First-principles data

Within r2SCAN meta-GGA, C1 N1 Nb2 [P-6m2] is found to have a density of states N(E) averaged over approximately EF ± 0.4 eV of 0.381 states/eV per atom.
Within r2SCAN meta-GGA, neutral antisite Se on the Te sublattice (site 2 of 3) in Pb7 Se1 Te6 [P-1] (28-atom supercell, referenced to the pure elements) is found to have a formation energy E_f of -0.25 eV.